Computed values

According to r2SCAN molecular dynamics, one impact of a neutral 50 eV Ar atom on Si(100)-(2×1) with Cl-saturated dimers (1 Cl on each dimer Si) (incident along the normal, on a line that passes 0.51 Å from Cl 1.9 Å above the top and 0.27 Å from Si at the top, slab at 0 K, at the moment of the greatest force on the projectile) (remark: one trajectory, not a mean) has a force on the projectile of 61.8 eV/Å, a distance from the projectile to the nearest Cl atom of 1.40 Å, a depth of the projectile (below the host's highest atom, negative above it) of -2.99 Å and a kinetic energy of the projectile of 19.02 eV.

According to r2SCAN+rVV10//rev-vdW-DF2, SiH₄* dissociation to SiH₃* + H* on (CH₃)₃CN/Mo(110) with 1.7 (CH₃)₃CN species/nm² (lateral cell area: 1.75 nm²) (remark: the same calculation in rev-vdW-DF2 missed its lab check on clean surfaces' barriers; no saddle was found on the path; the clean surface's value is doubtful; the clean surface's cell may differ in width) has an energy of the proposed path's top less that on the clean surface, both relative to the gas of -0.14 eV.

At the optB88-vdW//r2SCAN+rVV10 level, tetrakis(dimethylamido)hafnium adsorbed on a full inhibitor layer of butanethiol (bound by BuSH → C4H9* + S* + ½ H2; 2.7 per nm²) on bare W(110) (1.48 nm² cell) (remark: not checked against measurements) shows a molecular adsorption energy (negative if bound) of -1.10 eV.

According to r2SCAN-D4//PBE0-D3(BJ), the gas-phase reaction cyclo[CH2CH2CH2CH2CHCH] → chd + H2 (chd: 1,3-cyclohexadiene) (remark: not checked against measurements) has a reaction enthalpy at 298 K of 113.7 kJ/mol.

At the RPBE//r2SCAN+rVV10 level, the removal of one surface atom as NiF2(g) on surface formed by adsorbing 7.1 F per nm² on clean NiSi(010) (Miller indices in the Pnma cell whose shortest axis is b) (A = 1.13 nm² per surface cell) (remark: not checked against measurements; a rebuilt layer, which a real surface needn't reach; an upper bound; the starting surface has a lower form) shows a removal energy (at the easiest site found, with any ligands taken from the surface) of 5.23 eV.

According to PBEsol (partly with r2SCAN force constants) + T-matrix and Boltzmann transport, Ge on C's site in 4H-SiC [P63mc] (4H polytype, hexagonal (h) C site, neutral, averaged over directions) (remark: the same calculation in r2SCAN missed its lab check) has a lattice thermal conductivity at 300 K (1e17 defects/cm³) of 422 W/(m K), a lattice thermal conductivity at 300 K (1e18 defects/cm³) of 398 W/(m K), a lattice thermal conductivity at 300 K (1e19 defects/cm³) of 310 W/(m K) and a lattice thermal conductivity at 300 K (1e20 defects/cm³) of 170 W/(m K).

According to transition-state theory on rev-vdW-DF2//r2SCAN+rVV10, the reaction [C5H4N]* + Mo(NtBu)2(NMe2)2 → NMe2* + [C5H4N]Mo(NtBu)2(NMe2)* (Mo(NtBu)2(NMe2)2 = bis(tert-butylimido)bis(dimethylamido)molybdenum) at a full inhibitor layer of pyridine (bound by pyridine → C5H4N* + ½ H2; 4.5 per nm²) on clean TiN(100) (lateral cell area 1.78 nm², under 10 Pa of gas) (remark: not checked against measurements; from a constrained structure, not a true saddle; with estimated vibrations) has a log10 of the rate constant of the reaction from the adsorbed state in s⁻¹ (250 °C) of -43.2.

At the harmonic transition-state theory on rev-vdW-DF2 level, CH₂CCH₂(ads) → CH₂CCH(ads) + H(ads) on Si-terminated RhSi(011) (MnP type, axes b < a < c) (remark: this method missed its lab check on barriers) shows a log10 of the forward rate constant in s⁻¹ (200 °C) of 3.2, a log10 of the forward rate constant in s⁻¹ (300 °C) of 5.0, a log10 of the forward rate constant in s⁻¹ (400 °C) of 6.2, a log10 of the backward rate constant in s⁻¹ (300 °C, per site at unit coverages) of 7.5 and a log10 of the reaction probability per collision from the gas (300 °C) of 0.0.

According to HISS + one-dimensional multiphonon theory with HSE06 coupling, P at the O position in MgO (total magnetization (μB): 1 for q = +2, 2 for q = +1) (remark: one charge is never the lowest (negative U); a lower electronic state was found; one vibration describes it poorly; other routes probably dominate; such values missed their lab check badly, and real capture can be far faster) has a direct multiphonon capture cross-section at 300 K (electron capture at charge +2) of 4.1e-19 cm².

According to RPBE//r2SCAN+rVV10, the etch step *Al + *OH + HBr(g) → *Al-Br + H2O(g) (HBr turning OH into H2O) on hydroxylated α-Al2O3(1-102), with 4.1 terminal OH and 4.1 bridging OH per nm² (A = 1.22 nm² per surface cell) (remark: not checked against measurements) has a reaction energy (from the separated reactants to the separated products) of 0.07 eV, a reaction energy (from the separated reactants to the separated products, at the best site found) of -0.28 eV and a reaction energy (from the separated reactants to the adsorbed products, before desorption) of -0.81 eV.

According to r²SCAN, an O atom (bonded to 2 In and 1 Ga; 1.90 Å from the defect) at an O vacancy (charge +2; the missing O was bonded to 2 In, 1 Ga and 1 Zn; nearest metals Ga at 2.1 Å, In at 2.3 Å, Zn at 2.5 Å, In at 2.7 Å and Ga at 3.6 Å) in amorphous In-Ga-Zn-O (In:Ga:Zn = 1:3:2) (remark: not checked against measurements; a learned potential made the glass; includes a lasting rearrangement of the glass; without the cell's charged background, about 0.2 eV higher per unit of positive charge; with the core hole its sign may differ) has an initial-state O 1s binding-energy shift (relative to its element's mean in the defect-free film) of 0.32 eV and an initial-state O 1s binding-energy shift (relative to the same atom without the defect) of 0.27 eV.

According to optB86b-vdW, a parallel bilayer of SnS2 on H-MoTe2 sliding from AbA BcA to AbA CaB stacking (sites lettered from the bottom, anions in capitals, strained to a common lattice) (remark: not checked against measurements; rough, as the gap is nearly or fully closed) has a change in the electrostatic potential step (vacuum above minus below) of 87.5 mV and a switchable 2D polarization (half the magnitude of the change in the vertical dipole per area) of 0.388 pC/m.